DFT results

- a-SiN (atomic ratio Si:N = 54:46, mass density 2.782 g cm⁻³): r2SCAN+rVV10 (remark: a learned potential made the glass) E-modulus 214 GPa, average number of nearest neighbors per atom 3.53, average nearest-neighbor bond length 1.888 angstrom, formation energy per atom -0.752 eV per atom, pressure P -3.1 GPa
- amorphous Al55Hf18La16Ti11 oxide: r2SCAN (remark: a learned potential made the glass) total dielectric constant (electronic + ionic) 15.1